KMnBr3 (Pnma) by r²SCAN => density 3.81 g/cm³, energy above competing phases 16 meV/atom, cohesive energy 3.15 eV/atom; vs experimental value: density = 3.87 g/cm³ (NH4CdCl3 type, powder, X-ray)
CsRbMnF6 (F-43m) by r2SCAN+U (remark: the magnetic order is undecided) => largest atomic moment 2.50 μB, magnetisation 0.21 T, lead of parallel spins over the best other order 0.0 meV per magnetic atom